Formula; Space group; System; lab value; Method; Remark; Result
α-PbCl2-type MnF₂; -; -; MnF2 (phase not stated): band gap = 9.9 eV (polymorph uncertain); rMS-RPBEl; not the ground state; "calculated widest band gap in the vicinity of the Fermi level 2.460 eV; calculated occupied-unoccupied gap 2.460 eV"
BaIn₂P₂ (barium indium phosphide); C2/m; -; -; r²SCAN0; -; calculated bandgap energy 1.46 eV
Ti3AuN2; P63/mmc; -; -; PBEsol+DMFT; -; "max. long-lived d moment (PM state) 0.128 μB; max. instantaneous d moment 1.508 μB"
intermetallic SrMgAg₅; I4̄m2; (100) facet, thickness t = 7.2 Å; -; HISS; doubtful; work function 3.87 eV